Calculations on a complex of substitutional B and substitutional In in Si (charge -1, spin 1/2, about C3v symmetry, nucleus: Si with 3 Si at 2.32 to 2.35 Å and 1 In at 2.56 Å, 4.19 Å from the atom with the most spin, mean of 3 alike) with PBEsol on HSE06 geometries (remark: the isotropic part lacks core polarization) yield an isotropic ²⁹Si hyperfine coupling a of -2.94 MHz and an axial ²⁹Si hyperfine coupling b (A∥ = a + 2b) of -2.45 MHz. With optB88-vdW//rev-vdW-DF2, we obtain for Ti(HI)(NH)I(ads) on TiN(100) with N/Ti termination (remark: the same calculation in rev-vdW-DF2 missed its lab check) a formation energy (against Ti(s), HI(g), NH3(g) and H2(g)) of -3.42 eV. With transition-state theory on rev-vdW-DF2//r2SCAN+rVV10, we obtain for the reaction O-H* + MoO2(acac)2 → O-MoO(OH)(acac)2* (MoO2(acac)2 = bis(acetylacetonato)dioxomolybdenum) on amorphous MoO₃ with 4.1 OH/nm² (model of the native oxide on Mo) (1.46 nm² cell, gas at 10 Pa) (remark: this method missed its lab check on sticking probabilities; an upper limit; from a constrained structure, not a true saddle; one patch of a glass that a learned potential made; with estimated vibrations) a log10 of the rate constant of the reaction from the adsorbed state in s⁻¹ (250 °C) of 4.0. Calculations on a top Sc atom (originally bonded to 5 O) carrying 1 CF3COO (the surface has 1 H on its O atoms) on clean Sc₂O₃(111), bixbyite (D5_3) structure (1.67 nm² cell) with r2SCAN+rVV10 (remark: a state may be metastable) yield a Bader charge of the Sc atom of 2.12 e, a total Bader charge of the ligands of -0.84 e, an outward displacement of the Sc atom of 0.13 Å, a length of the Sc atom's shortest bond to the surface of 2.02 Å and a number of the Sc atom's remaining bonds to the surface of 5. With HSE06 on r2SCAN geometries, we obtain for a Zn atom (bonded to 4 O; 3.95 Å from the defect) at an O vacancy (charge +2; the missing O was bonded to 2 In, 1 Ga and 1 Zn; nearest metals In at 2.3 Å, Zn at 2.4 Å, In at 2.5 Å, Ga at 2.8 Å and Zn at 3.3 Å) in amorphous InGaZnO4 (remark: such values missed their lab check; a learned potential made the glass) a quadrupole coupling C_Q of ⁶⁷Zn of 29.9 MHz. Calculations on the surface dissociation step SiF₃* + * → SiF₂* + F* on Co/Si-terminated CoSi(100) with r2SCAN+rVV10//rev-vdW-DF2 (remark: the same calculation in rev-vdW-DF2 missed its lab check; the slab's lower magnetic state isn't used) yield an activation barrier from the adsorbed reactant of 0.69 eV. Calculations on dissociative electron attachment to gas-phase CoOI yielding O⁻ and CoI with CCSD(T)//ωB97X-D3(BJ) (remark: not checked against measurements) yield a thermochemical threshold energy at 0 K of 3.01 eV. Calculations on the reaction Me-amd* + N2H4* → HMe-amd* + NH2NH* on Ru(10-15) (HMe-amd: N,N'-dimethylacetamidine, Me-amd: N,N'-dimethylacetamidinate) with harmonic transition-state theory on r2SCAN+rVV10//rev-vdW-DF2 (remark: the same calculation in rev-vdW-DF2 missed its lab check on barriers) yield a log10 of the forward rate constant in s⁻¹ (200 °C, per site at unit coverages) of 1.9, a log10 of the forward rate constant in s⁻¹ (300 °C, per site at unit coverages) of 3.6, a log10 of the forward rate constant in s⁻¹ (400 °C, per site at unit coverages) of 4.7 and a log10 of the backward rate constant in s⁻¹ (300 °C, per site at unit coverages) of 4.5. With HSE06 (partly with r2SCAN force constants) + T-matrix and Boltzmann transport, we obtain for a Zr-for-B substitution in zinc-blende BP (charge +1, Zr relaxed off the site, no free-carrier scattering, 1e20 defects/cm³) (remark: the same calculation in r2SCAN missed its lab check on dopants that give free carriers; from a small supercell, whose images affect the defect strongly) a mean phonon-defect scattering rate (1.5 THz) of 0.43 ns⁻¹, a mean phonon-defect scattering rate (2 THz) of 1.6 ns⁻¹, a mean phonon-defect scattering rate (3 THz) of 18 ns⁻¹, a mean phonon-defect scattering rate (4 THz) of 480 ns⁻¹, a mean phonon-defect scattering rate (6 THz) of 130 ns⁻¹ and a mean phonon-defect scattering rate (8 THz) of 170 ns⁻¹. Calculations on the gas-phase dissociation SnF4(py) → SnF4 + pyridine (py: pyridine) with r2SCAN-D4//ωB97X-D3(BJ) (remark: not checked against measurements) yield a bond dissociation energy at 0 K of 1.36 eV. Calculations on oxygen vacancy in amorphous Ga₂O₃ (180-atom sample no. 1) with DD-PBE0 + transition-state theory with r2SCAN prefactors (remark: a learned potential made the glass; not checked against measurements; the highest saddle's energy is only estimated) yield an activation energy of the defect's diffusivity (charge +2, 100 to 400 °C) of 2.01 eV and a log10 of the diffusivity's Arrhenius prefactor in cm²/s (charge +2, 100 to 400 °C) of -0.8. Calculations on the oxidative attack of H₂O₂ on the Si–Si bond of Si(OH)₃–SiH₃ (a cluster representing silicon) in water (3 further explicit waters, etchant at 1 mol/L, multistep oxidation) with DLPNO-CCSD(T)/CBS//B3LYP-D4 plus ωB97M-V/SMD solvation (remark: this method missed its lab check; in ωB97M-V/SMD it lies below a neighboring minimum, so is no barrier from that side) yield a Gibbs energy of the first transition state relative to the separated reactants (Si-O forms and H transfer, 25 °C) of 81.3 kJ/mol and a Gibbs energy of the second transition state relative to the separated reactants (H transfer, 25 °C) of 74.0 kJ/mol. Calculations on a Ti monovacancy in rutile TiO₂ in P4₂/mnm (charge -4) with r2SCAN (remark: such values missed their lab check) yield an initial-state O 1s binding-energy shift from the perfect crystal (mean over 4 atoms 2.1 Å from the defect's centre, the lower in value of 2 sorts there) of -0.36 eV and an initial-state O 1s binding-energy shift from the perfect crystal (mean over 2 atoms 2.1 Å from the defect's centre, the higher in value of 2 sorts there) of -0.08 eV. With rev-vdW-DF2//r2SCAN+rVV10, we obtain for the reaction [C2H3O2]* + Ru(EtCp)2 → EtCp* + [C2H3O2]Ru(EtCp) (Ru(EtCp)2 = bis(ethylcyclopentadienyl)ruthenium) at a full inhibitor layer of acetic acid (bound by AcOH + OH* → C2H3O2* + H2O; 3.4 per nm²), less one molecule per cell, on amorphous WO3 with 4.1 OH per nm² (a model of tungsten's native oxide) (1.46 nm² cell) (remark: not checked against measurements; may be too low, as electrons probably enter the slab's coarsely sampled conduction band; one patch of a glass that a learned potential made) a reaction energy (from the separated reactants to the separated products) of 2.91 eV. Calculations on the chlorine-decorated oxygen vacancy close to the a-Al₂O₃/bixbyite-In₂O₃(001) interface (4.7 Å into the bixbyite In2O3 from interface 1) with HSE06 (remark: one site in one model; not checked against measurements) yield a passivation reaction energy (negative if exothermic) exchanging atoms with Cl2 molecules (Fermi level at mid-gap of bixbyite In2O3) of -0.02 eV and a passivation reaction energy (negative if exothermic) from HCl, releasing 1/2 H2 (Fermi level at mid-gap of bixbyite In2O3) of 0.96 eV. With ωB97M(2) with measured sublimation enthalpies, we obtain for the reaction Rh(MeCp)(chd)(g) + 12 NH3(g) → Rh(s) + 12 HCN(g) + 39/2 H2(g) (chd: 1,3-cyclohexadiene) (remark: the same calculation in ωB97M-V missed its lab check) a reaction enthalpy at 298 K of 20.87 eV. With r2SCAN on r2SCAN+rVV10 geometries, we obtain for F in place of O at the head-to-tail 90° domain wall on (101) in tetragonal PbTiO3 (charge +1, defect at (0.5, 0.5, 0) of the non-polar parent's cell, one defect per 89 Å² of wall) (remark: not checked against measurements; the periodic cell distorts the wall's potential step; uncorrected for its images' field, which can attract the wall) a binding energy to the wall (positive if they attract) of 0.228 eV and a size of its energy difference between the two domains of 0.010 eV. With r2SCAN+rVV10, we obtain for AlCl₃/bixbyite-In₂O₃(111) (clean surface) (coverage 0.56 per nm², intact) (remark: not checked against measurements) an adsorption energy (against half a free Al2Cl6 molecule) of -2.64 eV. With transition-state theory on r2SCAN+rVV10, we obtain for the reaction [C5H7O2]* + Mo(MeCp)(CO)2(NO) → [C5H7O2]Mo(MeCp)(CO)(NO)* + CO (Mo(MeCp)(CO)2(NO) = dicarbonyl(methylcyclopentadienyl)(nitrosyl)molybdenum) at a full inhibitor layer of acetylacetone (enol) (bound by Hacac + OH* → C5H7O2* + H2O; 3.6 per nm²) on a-Al₂O₃ with a surface OH coverage of 7.2 per nm² (1.11 nm² cell, gas at 10 Pa) (remark: not checked against measurements; an unconfirmed saddle; one patch of a glass that a learned potential made; the slab has a lower form; with estimated vibrations) a Arrhenius activation energy of the reaction from the adsorbed state (250 °C) of 1.69 eV, a log10 of the prefactor of the reaction from the adsorbed state in s⁻¹ (250 °C) of 11.3, a log10 of the rate constant of the reaction from the adsorbed state in s⁻¹ (250 °C) of -4.9, a log10 of the reverse rate constant in s⁻¹ (250 °C) of 8.3 and a log10 of the reaction probability per collision (250 °C) of -17.8. Calculations on the gas-phase ion-pair formation e⁻ + Al(OH)3 → Al(OH)2⁺ + OH⁻ + e⁻ with ωB97M-V//ωB97X-D3(BJ) (remark: not checked against measurements; a structure keeps a stray imaginary mode) yield a thermochemical threshold energy at 0 K of 11.00 eV. Calculations on the etch step (*NH)(*O)2SiF + HCl(g) → (*O)2SiClF···*NH2 (HCl adding across the Si-N back bond; NH in place of one of the site's O neighbours) on α-cristobalite SiO2(101) with 4.9 single silanols per nm² (1.63 nm² cell) with HSE06-D3(BJ)//r2SCAN+rVV10 (remark: not checked against measurements) yield an adsorption energy before reaction (negative if bound) of -0.37 eV, a reaction energy (from the separated reactants to the product) of 0.26 eV and a reaction energy (from the separated reactants to the product, at the best site found) of 0.05 eV. With r2SCAN, we obtain for a freestanding (100) thin film (t = 0.63 nm) of cubic Mo in Im-3m (4 atomic layers, with 10.1 N atoms/nm² adsorbed in an ordered layer on the top face, 300 K, current along [001]) (remark: not checked against measurements; magnetic here, unlike the bulk, perhaps spuriously; functionals differ widely on its moments) a ballistic conductance per width (Fermi level shifted by -0.2 eV) of 7.93 G₀/nm, a ballistic conductance per width (Fermi level shifted by -0.1 eV) of 8.13 G₀/nm, a ballistic conductance per width (Fermi level shifted by +0.1 eV) of 9.02 G₀/nm and a ballistic conductance per width (Fermi level shifted by +0.2 eV) of 9.41 G₀/nm. Calculations on acac adsorbed on Al-terminated θ-CuAl2(001) (acac: acetylacetonate) with r2SCAN+rVV10//rev-vdW-DF2 (remark: the same calculation in rev-vdW-DF2 missed its lab check; the surface itself rearranges) yield a formation energy (against CH4(g), H2O(g) and H2(g)) of 3.07 eV. Calculations on cyclo[CH2CH2CH2CHCH] adsorbed on Si-terminated C54-TiSi2(111) with RPBE//rev-vdW-DF2 (remark: the same calculation in rev-vdW-DF2 missed its lab check) yield an adsorption energy (negative if bound) of 0.27 eV and a formation energy (against CH4(g) and H2(g)) of 5.64 eV.